{"formula": "threefold F in HfO2, 3 nm on 1.45 nm of SiO2 with a dipole of +0.25 V", "xc": "VASP (PBEsol, Makov-Payne)", "Eb [eV]": 0.000, "common logarithm of the drift in threshold voltage in mV": -0.546, "log10 of the gate leakage current density in A/cm²": -4.51, "random telegraph noise as log₁₀(RTN/µV)": 2.23}